First-principles data

Formula  Symmetry  Case  experimental value  Functional  EA [eV]
zinc-blende cadmium selenide (110) surface  -  d_slab = 8.8 Å  CdSe (wurtzite, P63mc): electron affinity 4.95 eV (300 K)  HSE06@PBE  4.2
rock-salt MgS  Fm-3m  (110) surface, 9.2 Å film  -  PBEsol  3.5
Cs2PtBr6  -  (110) film, about 8 Å thick, with F for the outermost Br  -  PBEsol  4.2
LiAlS2  R3m  (11-20) surface, 3.8 Å film  -  PBE+D4  2.9